Computed values

Pd3AgCu2 in P-3m1, +3.6% shear strain between [11-20] and [0001]
functional: r2SCAN+SOC
N(E) within ~0.2 eV of E<sub>F</sub>: 0.449 states/eV per atom

orthorhombic Cu<sub>2</sub>GeSe<sub>3</sub>, biaxially strained by +0.5% in the (010) plane
functional: DFT (LDA)
N(E) within ~0.2 eV of E<sub>F</sub>: 0.161 states/eV per atom

ScPd<sub>2</sub>Mg<sub>2</sub> in P-3m1, trigonal
functional: DFT-PBEsol
N(E) within ~0.2 eV of E<sub>F</sub>: 0.560 states/eV per atom
isotropic shear modulus μ (Hill approximation): 32.42 GPa
Young's modulus (Voigt–Reuss–Hill average): 86.02 GPa
elastic tensor component C<sub>11</sub>: 129.7 GPa
elastic tensor component C<sub>12</sub>: 67.27 GPa
elastic tensor component C<sub>13</sub>: 55.85 GPa

Mg2CuAl in Amm2
functional: DFT-PBEsol
N(E) within ~0.2 eV of E<sub>F</sub>: 0.325 states/eV per atom
mean Fermi speed: 8.840 10⁵ m/s
isotropic shear modulus μ (Hill approximation): 34.65 GPa
Young's modulus (Voigt–Reuss–Hill average): 87.56 GPa
directionally averaged bare plasma frequency: 6.804 eV
⟨ρλ⟩ (orientational average): 10.84 10⁻¹⁶ Ω m²